| Compound | Symmetry | System | Functional | Remark | Result |
|---|---|---|---|---|---|
| tetragonal NiCu₃(100) slab | I4/mmm | 3.6 Å thick film | WC | - | average DOS within approximately ±0.2 eV of the Fermi level 0.764 states/eV per atom |
| monoclinic YSc₄Al₂N₇ | C2/m | - | Hartree-Fock | - | computed maximum bandgap in the neighbourhood of the Fermi energy 8.614 eV; computed occupied-unoccupied gap 8.614 eV |
| tetragonal CaTi₂Ir₃(110) slab | P4/mmm | 8.6 Å thick film | r2SCAN meta-GGA | - | computed energy band gap 0.00 eV |
| tetragonal LiCu₂AgZrSe₄ | P4̄2m | - | DFT (PBEsol) | - | hole conductivity effective mass (directional harmonic mean) 0.617 m_0 |
| Al2C | P63/mmc | - | r2SCAN+SOC | - | average DOS within approximately ±0.4 eV of the Fermi level 0.043 states/eV per atom |
| trigonal BaGaGeH | P3m1 | neutral H vacancy, 36-atom supercell, referenced to the pure elements | MS0 | doubtful: it includes the strain energy of another functional's geometry | formation energy 0.68 eV |
| Li3Tl2Br5 | C2/m | (010) surface, 8.3 Å film | HISS | doubtful: it includes the strain energy of another functional's geometry | surface energy γ 0.16 J/m^2 |
| Fe2Pt | Pnma | neutral Fe vacancy (site 2 of 2), 24-atom cell | r2SCAN meta-GGA | doubtful: the cells may differ in a second way, such as a distortion that only some of them made, so their differences needn't come from the stated change | average DOS within approximately ±0.4 eV of the Fermi level 0.652 states/eV per atom; near-EF spin polarization -60.27 %; total spin magnetic moment of the cell 48.76 μB; max. atomic spin moment ms 3.245 μB |
| orthorhombic Ag₂CdGeSe₂Te₂ | Fmm2 | - | MACE-MPA-0+D3(BJ) (machine-learned potential) | - | lowest zone-center optical phonon frequency (negative if imaginary) 20.56 cm-1 |
| wurtzite ZnSe | P63mc | Ru substituting for Zn, 1 in 18 | HSE06 hybrid DFT | doubtful: a missing or small moment may come from starting with too little spin, or none | total spin magnetic moment of the cell 2 μB; max. atomic spin moment ms 1.420 μB |
| hexagonal AlTiSiN(112̄0) slab | P6₃mc | 7.1 Å thick film | HSE06 hybrid DFT | doubtful: a label or description may not fit the structure that was computed | vacuum work function 3.46 eV |
| cubic Rh₆Al₂B | Fm3̄m | Sn-on-Al substitution, 1 in every 8 substituted | optB88-vdW | doubtful: it includes the strain energy of another functional's geometry | substitutional energy 1.12 eV |